{"compound": "L10 CuNi", "space_group": "P4/mmm", "system": "+2% uniaxial strain along [100]", "method": "PET-MAD-S 1.6 (machine-learned potential)", "elastic strain energy [meV/atom]": 2.397, "uniaxial normal stress (compression negative) [GPa]": 3.392}
{"compound": "SnAl7", "space_group": "P4/mmm", "method": "WC", "remark": "doubtful", "electronic density of states near the Fermi level (within about 0.2 eV) [states/eV per atom]": 0.389}
{"compound": "orthorhombic Nb3AsP2", "space_group": "#44", "system": "+1% uniaxial strain along [100]", "method": "DFT (PBE)", "lattice constant a [angstrom]": 3.419, "cell parameter along the b axis [angstrom]": 3.374, "c lattice constant [angstrom]": 34.53, "ρ_calc [g/cm3]": 6.928, "average nearest-neighbor distance ⟨dNN⟩ [angstrom]": 2.562, "shortest Nb–X distance (X in the first shell) [angstrom]": 2.532}
{"compound": "trigonal In2AlP2As", "space_group": "#156", "method": "DFT (PBE)", "vt (polycrystal) [km s⁻¹]": 2.755, "elastic Debye temperature θD [K]": 310.7}
{"compound": "Ge8SSe7", "space_group": "Pm", "system": "+1.5% biaxial strain in the (001) plane", "method": "rev-vdW-DF2", "average volume per atom [Å3/atom]": 23.7}
{"compound": "monoclinic CdHg3Se2Te2", "space_group": "#6", "method": "Stillinger-Weber (force field)", "lowest optical-branch frequency at the BZ center (negative for an imaginary mode) [cm⁻¹]": 41.71}
{"compound": "InNO4", "space_group": "P3121", "method": "MS2", "remark": "doubtful", "hole effective mass mh* harmonically averaged over directions [m0]": 7.229}
{"compound": "HgSnAsBi", "space_group": "R3m", "system": "on the lattice of HgGeAsBi", "method": "DFT (PBE)", "average nearest-neighbor distance ⟨dNN⟩ [angstrom]": 2.673, "average nearest-neighbor distance at the 4-coordinate Sn site [angstrom]": 2.745}
{"compound": "PbPtHfO4", "space_group": "I4mm", "system": "on the lattice of PbPdHfO4", "method": "rVV10", "calculated minimum vertical band gap [eV]": 0.617}
{"compound": "tetragonal TaWCo6", "space_group": "#123", "method": "PET-OMat-S (machine-learned potential)", "average volume per atom [Å3/atom]": 11.8}
{"compound": "orthorhombic PbSn3O8", "space_group": "#65", "method": "DFT (PBE)", "ρ_calc [g/cm3]": 7.306, "average nearest-neighbor distance ⟨dNN⟩ [angstrom]": 2.098, "lattice constant a [angstrom]": 6.899, "cell parameter along the b axis [angstrom]": 6.924, "c lattice constant [angstrom]": 6.579, "average nearest-neighbor distance at the 6-coordinate Sn site [angstrom]": 2.097}
{"compound": "monoclinic PdCu5", "space_group": "#12", "method": "PBE+SOC", "electronic density of states near the Fermi level (within about 0.2 eV) [states/eV per atom]": 0.314}